At the HISS+SOC level, the Ba3Se2Po (11-20) surface (P-3m1, trigonal) (9.5 Å film) shows an ionization potential (IP) of 4.0 eV.
According to DFT (LDA), a free-standing 2D crystal of tungsten molybdenum oxide WMoO6 (Pm, monoclinic) (2 layers) (remark: doubtful) has an ionization potential (IP) of 9.1 eV.
At the DFT-HSE06 level, the (100) surface of rubidium sodium oxide RbNaO (P4/nmm, tetragonal) (8.1 Å film) shows an ionization potential (IP) of 2.5 eV.
At the WC level, the (010) surface of AgInSeTe (Cc) (13.3 Å film) shows an ionization potential (IP) of 5.2 eV.
According to TM, the (100) surface of TlSe-type InGaTe2 (I4/mcm) (8.3 Å film) has an ionization potential (IP) of 5.2 eV.
According to GAM, the (11-20) surface of lutetium thallium sulfide LuTlS2 (R-3m, rhombohedral) (5.8 Å film) has an ionization potential (IP) of 4.3 eV.
According to DFT-HSE06, the Cd4ZnSe2Te3 (11-20) surface (R3m, rhombohedral) (6.6 Å film) has an ionization potential (IP) of 5.9 eV.
At the BEEF-vdW level, the Rb2KAt3 (11-20) surface (P-3m1, trigonal) (7.8 Å film) shows an ionization potential (IP) of 5.1 eV.